DFT results

- cubic TaWCo4 (space group F-43m, cubic), NM calculation: r2SCAN+rVV10 (remark: doubtful: it includes the strain energy of another functional's geometry) energy relative to the ferromagnetically initialized state 156.8 meV per Co atom
- Co (space group Fm-3m), no spin: DFT (PBE) (remark: doubtful: it includes the strain energy of another functional's geometry) energy relative to the ferromagnetically initialized state 185.8 meV per Co atom